First-principles data

When SiGe3S8 (space group I-42m) is calculated with HSE06+D3(BJ) (remark: doubtful: it includes the strain energy of another functional's geometry), the formation energy is -0.56 eV/atom.
We ran DFT (r2SCAN) on Mg4PdBi (space group C2/c) and found that its formation energy is -0.34 eV/atom.